{"formula": "a-InGaZnO₄ (cooling rate 270 K/ps)", "case": "O atom (neighbours Ga at 1.87 Å (which has 4 O), Ga at 1.88 Å (4 O), In at 2.13 Å (4 O)), defect-free, quenched sample 1, 1 eV broadening, energy scale calibrated to ZnO's measured peak", "xc": "r²SCAN with half a core hole", "remark": "such values missed their lab check; a learned potential made the glass", "onset of the O K-edge absorption (where the cross-section reaches 0.25 Mb) [eV]": 532.51, "centroid of the O K-edge absorption (over 528 to 548 eV) [eV]": 538.66, "peak energy of the O K-edge absorption (the only peak) [eV]": 537.1}